Calculated properties

Within MS-PBEl, Cd2Zn2SSe3 in R3m (remark: doubtful: it includes the strain energy of another functional's geometry) is found to have a formation energy of -0.6 eV/atom. Hg₂Ba₄AsP₃ in P1 (P1 order with 44% unlike pairs) was studied in DFT-r2SCAN, where its formation energy equals -1.0 eV/atom. Within DFT-PBEsol, V₂NbTaS₆ in R3 is found to have a formation energy of -1.0 eV/atom. YCu2Si in Cmcm was studied in DFT-PBEsol, where its formation energy equals -0.5 eV/atom. Within rVV10, stannic selenide in Pa-3 is found to have a formation energy of -0.3 eV/atom. Measurements on SnSe2 (P-3m1) find a formation enthalpy of -124.7 kJ/mol (298 K). Within SevenNet-0 (machine-learned potential), HMgOF in Pmn2₁ is found to have a formation energy of -2.4 eV/atom. Within RPA@r²SCAN, SnHgGePAs in Pm is found to have a formation energy of 0.0 eV/atom. Within DFT-PBEsol, Ir₃MnLa₂As₄ in P-4m2 is found to have a formation energy of -0.8 eV/atom. Cu3IrCd8 in Pm-3m was studied in DFT-HSE06, where its formation energy equals 0.1 eV/atom. Within DFT-PBEsol, SnMg₂Te₄ in I-42m is found to have a formation energy of -0.5 eV/atom. CsUAuSe3 in Cmcm was studied in DFT-PBEsol, where its formation energy equals -1.0 eV/atom. Ga₃Pd₂RhLa₃ in P-62m was studied in DFT-HSE06 (remark: doubtful: it includes the strain energy of another functional's geometry), where its formation energy equals -1.0 eV/atom. Within DFT (LDA), Pb₂Cd₂SeTe₃ in Fmm2 (remark: doubtful: it includes the strain energy of another functional's geometry) is found to have a formation energy of -0.2 eV/atom. Within optB86b-vdW, Sr2TiRuO6 in Fm-3m is found to have a formation energy of -2.7 eV/atom. HgPb₂SeTe₂ in I4/mmm was studied in GAM, where its formation energy equals -0.2 eV/atom. Within PET-OMat-S (machine-learned potential), SnGe11Si2 in R3m is found to have a formation energy of 0.0 eV/atom.